Calculated properties

| Compound | Space group | System | Theory | Remark | Result |
|---|---|---|---|---|---|
| MgO | Fm-3m | interstitial Fe | r²SCAN | a lower state may be missing | local magnetic moment on the Fe atom in charge state +1, within its PAW sphere 2.68 μ_B; local magnetic moment on the Fe atom in charge state 0, within its PAW sphere 1.91 μ_B |
| molybdenite (MoS2) | #194 | iron interstitial | r2SCAN+rVV10 | a lower state may be missing | local magnetic moment on the Fe atom in charge state +1, within its PAW sphere 2.47 μ_B; local magnetic moment on the Fe atom in charge state 0, within its PAW sphere 1.91 μ_B; local magnetic moment on the Fe atom in charge state -1, within its PAW sphere 1.16 μ_B |